Computed values

According to HISS, AgCa10Cu [I4/mmm] (+2.4% equibiaxial strain in (110), other strain components zero) has a calculated bandgap energy of 0.00 eV.

According to PBEsol, AsCu2S4Zn [I-42m] has a calculated bandgap energy of 0.00 eV.